ScCoNiGa (F-43m), Hf substituting for Sc, 1 in 8 by PBEsol+DMFT -> largest lasting moment of a d shell in the paramagnet 0.532 μB, largest instantaneous moment of a d shell 1.466 μB
MnCo2Al (Fm-3m) by PBEsol+DMFT -> largest lasting moment of a d shell in the paramagnet 3.231 μB, largest instantaneous moment of a d shell 3.456 μB